When crystalline Ir/a-HfSiO₄, with 7 O/nm² at the interface is calculated with r2SCAN with HSE06 band edges (remark: a learned potential made the glass; doubtful), the p-type barrier height is 2.16 eV.

When the β-(Al0.75Ga0.25)2O3/β-(Al0.625Ga0.375)2O3 heterojunction, coherently strained to (010)-oriented β-(Al0.75Ga0.25)2O3 is calculated with a dielectric-dependent hybrid + SOC (remark: this method failed a lab check: barrier for holes), the E_v(β-(Al0.75Ga0.25)2O3) - E_v(β-(Al0.625Ga0.375)2O3) is -0.069 eV.

When the MoSi₂/AlP(001) interface is calculated with r2SCAN with HSE06 band edges (remark: this method failed a lab check: a barrier's change between two contacts on one III–V crystal; this method failed a lab check: a barrier's change between two nitrides or other such compounds on Si or Ge), the n-type barrier height is 0.73 eV and the p-type barrier height is 1.52 eV.

We ran r2SCAN meta-GGA on crystalline WZrC₂/a-HfO₂ (remark: a learned potential made the glass) and found that its work function of the separated electrode is 3.334 eV and its unrelaxed W_sep is 1.808 J/m².

We ran r2SCAN+rVV10 on a film of Pt(100) on Cs₂P₃(111) (remark: this method failed a lab check: work of separation) and found that its work of separation W_sep is 1.79 J/m².

When CuInS₂(110)/AlAs(110) is calculated with r2SCAN+rVV10 (remark: this method missed its lab check), the E_c(CuInS₂) - E_c(AlAs) is -1.03 eV.

We ran r2SCAN with HSE06 band edges on LaSi on CdZnTe2(001) (remark: this method failed a lab check: a barrier's change between two contacts on one III–V crystal; this method failed a lab check: a barrier's change between two nitrides or other such compounds on Si or Ge) and found that its n-type barrier height is 0.28 eV and its p-type barrier height is 1.20 eV.

We ran r2SCAN+rVV10 on an Al(111) contact to monolayer MoSSe (S side down) and found that its unrelaxed work of adhesion is 0.480 J/m², its interface distance d is 2.969 Å, its contact work function is 4.167 eV and its ΔE_vac on adding the sheet is -0.164 eV.

We ran r2SCAN with HSE06 band edges on the NbAl₃/AlAs(110) interface (remark: this method failed its lab check) and found that its n-type barrier height is 0.61 eV and its p-type barrier height is 1.38 eV.

When CoSi₂(001)//Si₀.₅Ge₀.₅(001) interface, S on Ge/Si site (1.62×10¹⁴/cm²) is calculated with HSE06 hybrid DFT (remark: another sort of site lies lower; a nearly equal site gives another shift; the contact is strongly strained; a lone dopant may differ; an idealized interface; the same calculation in r2SCAN failed its lab check), the E(Ge site, bulk Si₀.₅Ge₀.₅) − E(main interface site) is 1.68 eV, the energy difference (Si site in the 3rd atomic plane of Si₀.₅Ge₀.₅ minus main interface site) is 1.21 eV, the energy on the Si site in the first atomic layer of CoSi₂ relative to the main interface site is 0.00 eV and the E(Si site, bulk CoSi₂) − E(main interface site) is 0.69 eV.

We ran r2SCAN+rVV10 on a film of YPtSb(100) on MgTa₂O₆(100) and found that its work of separation W_sep is 1.04 J/m², its minimum atom–atom distance between film and substrate is 2.09 Å and its interface dipole is -0.94 eV.

We ran r2SCAN meta-GGA on Cu (interstitial) at the boundary between the Si₀.₇₅Ge₀.₂₅ layer and the underlying Si(001) (0.84×10¹⁴/cm²) (remark: the alloy is an ordered stand-in) and found that its E_seg (from bulk Si) is -0.02 eV and its dopant energy at the interface relative to that in bulk Si₀.₇₅Ge₀.₂₅ is -0.07 eV.

When ZnGeP₂(100)/AlP(100), coincidence cell 2 is calculated with r2SCAN+rVV10 (remark: not checked against measurements), the E_v(ZnGeP₂) - E_v(AlP) is 0.69 eV and the E_c(ZnGeP₂) - E_c(AlP) is 0.21 eV.

When a film of Pd₇Se₄(010) on Lu₂O₃(110) is calculated with r2SCAN+rVV10, the minimum atom–atom distance between film and substrate is 2.06 Å and the interface dipole is 1.45 eV.

When ferroelectric orthorhombic ZrO₂(110)/IrF₃(101̄4) is calculated with r2SCAN+rVV10 with HSE06 band edges, the E_v(ZrO₂) - E_v(IrF₃) is -1.54 eV and the E_c(ZrO₂) - E_c(IrF₃) is 0.73 eV.

We ran r2SCAN with HSE06 band edges on IrTi/a-SiO₂ (remark: a learned potential made the glass; doubtful) and found that its p-type barrier height is 5.22 eV.

We ran r2SCAN+rVV10 on a film of CuAl₂(110) on GaF₃(0001) (remark: this method failed a lab check: work of separation) and found that its work of separation W_sep is 2.21 J/m².

We ran r2SCAN+rVV10 with HSE06 band edges on PtSSe on PbFI (remark: this method failed a lab check: barrier for holes) and found that its E_v(PbFI) - E_v(PtSSe) is -0.976 eV.

We ran r2SCAN+rVV10 on Cr(110) on Sr-ended SrMoO3(001) (cubic perovskite structure) and found that its work of separation W_sep is 1.39 J/m², its work of adhesion W_ad (at most 2γ_metal) is 1.39 J/m², its contact angle θ is 124 ° and its interface spacing is 2.37 Å.

In the lab, Cu on CdS shows a Schottky barrier for electrons of 0.5 eV (298 K, chemically prepared surface, photoresponse). When the Cu/CdS(0001̄) interface is calculated with r2SCAN with HSE06 band edges (remark: this method failed a lab check: a barrier's change between two contacts on one III–V crystal; this method failed a lab check: a barrier's change between two nitrides or other such compounds on Si or Ge), the n-type barrier height is 0.29 eV and the p-type barrier height is 1.87 eV.

When Ba₃Nb/a-Al₂O₃ is calculated with r2SCAN with HSE06 band edges (remark: a learned potential made the glass; doubtful), the p-type barrier height is 5.031 eV.

When NbGe2 on α-Ga2O3(0001) is calculated with r2SCAN with HSE06 band edges (remark: this method failed its lab check), the n-type barrier height is 1.06 eV and the p-type barrier height is 3.56 eV.

We ran HSE06 + SOC on the In₀.₁₂₅Ga₀.₈₇₅As₀.₅₆₂₅P₀.₄₃₇₅/InAlP (In content 93.75%) heterojunction, coherently strained to (001)-oriented GaAs and found that its E_c(In₀.₉₃₇₅Al₀.₀₆₂₅P) - E_c(In₀.₁₂₅Ga₀.₈₇₅As₀.₅₆₂₅P₀.₄₃₇₅) is -0.175 eV, its E_v(In₀.₁₂₅Ga₀.₈₇₅As₀.₅₆₂₅P₀.₄₃₇₅) - E_v(In₀.₉₃₇₅Al₀.₀₆₂₅P) is 0.192 eV, its calculated band gap E_g of In₀.₁₂₅Ga₀.₈₇₅As₀.₅₆₂₅P₀.₄₃₇₅ is 1.559 eV and its calculated band gap E_g of In₀.₉₃₇₅Al₀.₀₆₂₅P is 1.576 eV.

When the GaN–a-Ta₀.₉Ca₀.₁O₂.₃₅ interface is calculated with r2SCAN meta-GGA (remark: a learned potential made the glass), the density of the dielectric is 6.526 g/cm³ and the optical dielectric constant of the insulator is 3.741.